Calculated properties

crystal, space group, system, theory, remark, result
surface obtained by adding 3.5 H atoms per nm² to bare W(110), -, "recoil ejection of H from the surface, single trajectory, topmost H bonded to 3 W atoms of the slab and given 3.352 eV of kinetic energy along the outward normal, 0.85 nm² supercell, T = 0 K", r2SCAN molecular dynamics, -, "mag. moment on the H (atomic spheres, 2.18 fs) 0.00 Bohr magnetons; mag. moment on the H (atomic spheres, 4.72 fs) 0.00 Bohr magnetons; mag. moment on the H (atomic spheres, 8.14 fs) 0.00 Bohr magnetons; mag. moment on the H (atomic spheres, 12.28 fs) 0.31 Bohr magnetons; mag. moment on the H (atomic spheres, 20.51 fs) 0.36 Bohr magnetons"
dissociative electron attachment to gas-phase SiF3I yielding SiF3⁻ + I, -, -, CCSD(T)//ωB97X-D3(BJ), not checked against measurements, thermodynamic energy threshold E_thr at 0 K 0.98 eV
bare Pnma-NiSi(010) (shortest cell edge along b), -, "Si atom (in H7NSi3; bonded to 2 H and N, and to Ni of the surface) of reacted trisilylamine (split into H7NSi3 (on Ni and Si), H (on Si) and H (on Ni)), adsorption density 0.89 nm⁻²", PBEsol ΔSCF on r2SCAN+rVV10 geometries, "its lab check passed, but had no case like this; the thin slab distorts; the surface is metastable, as it has a lower form; other products may be lower", Fermi-referenced Si 2p3/2 XPS binding energy calibrated to a single measured peak 100.37 eV; Si 2p3/2 binding energy shift relative to the substrate peak 0.60 eV
amorphous phase of In-Ga-Zn-O with 1:3:2 cation stoichiometry, -, "Ga atom (bonded to 4 O; 3.12 Å from the defect) at an O vacancy holding one H (charge -1; as H on metal; the missing O was bonded to 1 In and 2 Ga; nearest metals Ga at 1.8 Å, Ga at 2.0 Å, Ga at 2.8 Å, In at 3.0 Å and Zn at 3.3 Å)", HSE06 on r2SCAN geometries, "such values missed their lab check; a learned potential made the glass; metals trap two of the electrons, and in HSE06 such forms are almost never as stable as charge +1; includes a lasting rearrangement of the glass", nuclear quadrupole coupling constant C_Q of ⁷¹Ga 17.8 MHz
reaction Al(CH3)2(Cp)* → Al(CH3)2* + (Cp)* on Al-terminated γ-TiAl(110), -, -, harmonic transition-state theory on optB88-vdW//rev-vdW-DF2, "the same calculation in rev-vdW-DF2 missed its lab check on barriers; only an estimate, as no saddle converged; further bonds break past the saddle", "log10 k_fwd (s⁻¹) at 200 °C 8.9; log10 k_fwd (s⁻¹) at 300 °C 9.6; log10 k_fwd (s⁻¹) at 400 °C 10.0; common logarithm of the rate constant of the back reaction in s⁻¹ per site, at 300 °C and unit coverages 6.8; log10 γ at 300 °C, γ = reaction probability per gas-surface collision -0.5"
low-density amorphous InGaZnO4 (4.75 g/cm³), -, "In atom (bonded to 5 O at 2.01 to 2.27 Å), defect-free, melt-quenched sample 4", HSE06 on r2SCAN geometries, "such values missed their lab check, which had only other elements; a learned potential made the glass", C_Q (e²qQ/h) of ¹¹⁵In -205 MHz
the reaction Ir(C2H4)2Cp(g) + 125/12 O2(g) → Ir(s) + 9 CO2(g) + 11/3 H2(g) + 17/6 H2O(g), -, -, ωB97M-V with measured sublimation enthalpies, this method missed its lab check, reaction enthalpy at 298 K -45.07 eV
"methylated amorphous SiO2 (a model of SiOCH), with 2.8 Si-CH3 and 1.4 OH per nm²", -, "reaction ethanedithiol → C2H5S2* + H* (by S-H scission, opening one of the surface's Si-O bonds; ethanedithiol = 1,2-ethanedithiol), 1.45 nm² cell", rev-vdW-DF2//r2SCAN+rVV10, r2SCAN+rVV10 missed its lab check on barriers; one patch of a glass that a learned potential made; the slab may have a lower form, Ea from the adsorbed state 1.40 eV; apparent activation energy relative to the separated reactants 0.62 eV
Al3Sc, Pm-3m, "interstitial phosphorus (P(i)), p(P2) = 1 bar, compound formation neglected", r2SCAN+rVV10 on rescaled r2SCAN geometries, not checked against measurements, log₁₀ solubility of P (P/host atomic ratio) at 100 °C -15.1; log₁₀ solubility of P (P/host atomic ratio) at 400 °C -10.3; log₁₀ solubility of P (P/host atomic ratio) at 800 °C -8.0
anatase TiO2, -, "nitrogen–hydrogen complex (N(O)–H(i)), charge +1, spin 1/2, about Cs symmetry, nucleus: O with 3 Ti at 1.92 to 1.99 Å, 2.61 Å from the atom with the most spin, mean of 2 alike", DFT-HSE06, this charge is never the stable one, ¹⁷O HFC principal value Aii (lowest in magnitude) 0.21 MHz; oxygen-17 hyperfine interaction tensor eigenvalue with the middle absolute value 0.58 MHz; largest-magnitude principal value of the ¹⁷O hyperfine tensor -5.17 MHz; core contribution to the ¹⁷O Fermi contact term 1.37 MHz
reaction Rh(cyclo[CH2CHCHCHCHCH])(EtCp)* → Rh(EtCp)* + cyclo[CH2CHCHCHCHCH]* on Rh(111), -, -, RPBE//rev-vdW-DF2, an earlier saddle may be higher, activation energy from the adsorbed reactant 0.49 eV
In-Ga-O in the amorphous phase (In:Ga at. ratio 1:5), -, "Ga atom (bonded to 5 O at 1.82 to 2.18 Å), defect-free, melt-quenched sample 2", LAK on r2SCAN geometries, "such values missed their lab check; a learned potential made the glass; the sign means little, as η is near 1", nuclear quadrupole coupling constant C_Q of ⁷¹Ga 21.4 MHz
gaseous nOctSH⁻, -, "doublet, in loosely held pieces, anion of: 1-octanethiol", ωB97X-D3(BJ), the ion is at best metastable, zero-point vibrational energy (ZPVE) 6.518 eV
TiO2 (rutile), -, "(111) film of C2/c symmetry, in-plane lattice interpolated 25% of the way from unstrained to SnO2, rutile prototype axes a ≤ b", DFT (LDA), the same calculation in r2SCAN+rVV10 missed its lab check; its symmetry isn't settled; r2SCAN+rVV10 missed a lab check of how strain shifts anatase's soft mode; undoped rutile TiO2 comes out much too soft, soft phonon frequency for polarization along a 57 cm⁻¹; wavenumber of the soft transverse optical phonon polarised along b 57 cm⁻¹; soft-mode frequency along the c axis 57 cm⁻¹; proportion of the ionic dielectric response along a arising from the soft phonon 0.45; soft-mode share of the b-axis lattice permittivity 0.45; relative contribution of the soft mode to the lattice dielectric constant along c 0.83
CH3I adsorbate on (021)-oriented C49 TiSi2 terminated by its Si plane (lattice constants a < c < b), -, -, rev-vdW-DF2, -, zero-point energy change on adsorption (ΔZPE) 0 eV; Bader charge on the adsorbate (net) -0.06 e; adsorption-induced work function shift Δφ for a surface area of 1.36 nm² per adsorbate -0.45 eV; largest harmonic frequency of the adsorbed species 3100 cm⁻¹
breakdown of CCHCCHC already adsorbed on cobalt (0001) into CCHC* and CHC*, -, -, r2SCAN+rVV10//rev-vdW-DF2, not checked against measurements; its magnetic state may differ from rev-vdW-DF2's, reaction energy with each species adsorbed separately 0.24 eV
clean TiN(100) surface, -, "ordered monolayer of the thiol C4H10S (R-SH → RS* + ½ H2, R = butyl)", BEEF-vdW on rev-vdW-DF2 geometries, "not checked against measurements; a small difference, which magnifies errors", reaction energy per additional molecule as coverage goes from 3.20 to 3.74 nm⁻² (negative if favourable) -0.2 eV; reaction energy per additional molecule as coverage goes from 3.74 to 4.48 nm⁻² (negative if favourable) -1.3 eV
surface dissociation of adsorbed N2 to 2 adsorbed N atoms on the aluminum-terminated (110) facet of Al3Ta, -, -, rev-vdW-DF2, not checked against measurements, reaction energy with each species adsorbed separately -1.59 eV
SiO2 with an underlying Si3N4 layer, -, N atom (bonded to 3 Si at 1.69 to 1.75 Å; 2.7 Å from the defect's centre; 6.5 Å into the amorphous Si3N4 from the interface) at an N vacancy (charge -2; spin moment 1 μB; 4.6 Å into the amorphous Si3N4 from the interface) in a stack, PBEsol ΔSCF on HSE06 geometries, atoms' shifts narrowly missed their lab check; one small model of the interface; the mean of any spin-split line; atoms move off their sites, core-level shift (CLS) of N 1s from its mean binding energy inside the pristine (defect-free) amorphous Si3N4 -1.86 eV
"As-substituted 2H-MoS2 (P63/mmc, 2.08% of S replaced, N_As = 7.7×10²⁰ cm⁻³)", -, "non-SOC calculation, bulk layered phase, ordered array of charge-neutral dopants, undoped lattice constants from r2SCAN+rVV10", LAK on r2SCAN+rVV10 geometries, the same calculation in HSE06 missed its lab check, "theoretical carrier-induced bandgap shift at matched hole density (undoped host, uniform neutralising background) 0.005 eV; conductivity effective mass of the undoped host with an equal hole concentration in jellium 0.855 mₑ; unscreened plasma frequency ħω_p (undoped host, same hole density, compensating jellium) 1.11 eV"
3R-stacked bilayer MoS2 (AbA BcB), -, "in-plane lattice strained +1% along both axes, site letters run upward, cations lowercase and anions uppercase", HSE06 on r2SCAN+rVV10 geometries, not checked against measurements, valence band splitting at the K point (top two bands) 57 meV; difference in mean electrostatic potential at the atomic sites (upper layer minus lower) -51.6 mV
amorphous HfO2 with 6.7 F/nm², -, "reaction Hf* + 4 F* + 4 C2H6(g) → Hf vacancy + Hf(C2H5)4(g) + 4 HF(g) at a top Hf atom (originally bonded to 5 F and 1 O), 1.19 nm² supercell", HSE06-D3(BJ)//r2SCAN+rVV10, "r2SCAN+rVV10 missed its lab check on which materials etch; one patch of a glass that a learned potential made; the surface is metastable, as it has a lower form", "overall reaction energy, normalised to the number of atoms removed 13.66 eV"
diamond cubic Si, Fd-3m, "tin–hydrogen complex (Sn(Si)–H(i)), spin state with total moment 1 μB for defect charge 0 and 0 μB for defect charge -1", HISS, "one charge is never the lowest (negative U); such barriers missed their lab check, and real ones can be far lower", Marcus barrier height for electron trapping at the defect with charge 0 0.50 eV; hole capture barrier from Marcus theory (initial charge state -1) 0.82 eV
dissociative electron attachment to gas-phase SOF yielding SO⁻ + F, -, -, PBE0-D3(BJ)//ωB97X-D3(BJ), not checked against measurements, thermodynamic energy threshold E_thr at 0 K 2.56 eV